Q: What does r²SCAN on HSE06 geometries give for F in an interstitial position neighboring H in an interstitial position in monoclinic zirconium oxide (P21/c, no. 14) (charge -1, spin 1/2, about C1 symmetry, nucleus: Zr with 7 O at 2.08 to 2.27 Å, 3.24 Å from the atom with the most spin) (remark: not checked against measurements; this charge is never the stable one)?
A: The quadrupole coupling eQVzz/h of ⁹¹Zr is -16.0 MHz.